α-cristobalite SiO2(101) with a single-silanol density of 4.9 nm⁻², reaction Y-O-H* + GaMe3 → Y-O-GaMe2* + CH4 (next cycle's ligand exchange; following O-H* + YCp3 → O-Y(C5H5)2* + CpH and then O-Y(C5H5)2* + H2O → O-Y(C5H5)(OH)* + CpH and then O-Y(C5H5)(OH)* + H2O → O-Y(OH)2* + CpH; the grafted Y is bonded to three O and one OH of the surface), periodic cell with a 1.63 nm² cross section by HSE06-D3(BJ)//r2SCAN+rVV10 (remark: not checked against measurements; a surface group had already gained or lost an atom, unlike in the equation; the starting fragment isn't quite the equation's) -> E(pre-reaction complex) − E(surface) − E(gas-phase reactant) -1.39 eV, ΔE from infinitely separated reactants to infinitely separated products -1.48 eV, ΔE (separated reactants → adsorbed products, before desorption) -1.58 eV, desorption energy of the gas-phase product 0.10 eV